Computed values

We ran r²SCAN on YRh8P2 [C2/m, no. 12] and found that its nearest neighbours (Rh–P) is 2.21 Å and its nearest neighbours (Y–P) is 3.01 Å.

We ran r²SCAN+rVV10 on KLi2ReBr8 [P-1, no. 2] and found that its nearest neighbours (Re–Br) is 2.49 Å, its nearest neighbours (Li–Br) is 2.54 Å and its nearest neighbours (K–Br) is 3.26 Å.

We ran r²SCAN+rVV10 on KNF5 [C2/m, no. 12] and found that its nearest neighbours (N–F) is 1.37 Å, its nearest neighbours (F–F) is 1.95 Å and its nearest neighbours (K–F) is 2.70 Å.

We ran r²SCAN on Nb2BP [P63/mmc] and found that its nearest neighbours (Nb–B) is 2.29 Å and its nearest neighbours (Nb–P) is 2.57 Å.

We ran r²SCAN on Ba3MgGe2O8 [P-3m1, no. 164] and found that its nearest neighbours (Ge–O) is 1.72 Å, its nearest neighbours (Mg–O) is 2.13 Å and its nearest neighbours (Ba–O) is 2.48 Å.

When CsTlTiBr6 [P312] is calculated with r²SCAN+rVV10, the nearest neighbours (Ti–Br) is 2.52 Å, the nearest neighbours (Tl–Br) is 3.23 Å and the nearest neighbours (Cs–Br) is 3.53 Å.

When C12H20Ca2CuN6O22 [P-1, no. 2] is calculated with r²SCAN+rVV10, the nearest neighbours (O–H) is 0.97 Å, the nearest neighbours (C–H) is 1.08 Å, the nearest neighbours (C–O) is 1.23 Å, the nearest neighbours (O–N) is 1.24 Å, the nearest neighbours (C–N) is 1.32 Å and the nearest neighbours (Cu–O) is 1.96 Å.

We ran r²SCAN on K2Zn(SO4)2·6H2O Tutton salt and found that its nearest neighbours (H–O) is 0.98 Å, its nearest neighbours (S–O) is 1.48 Å, its nearest neighbours (Zn–O) is 2.02 Å and its nearest neighbours (K–O) is 2.72 Å.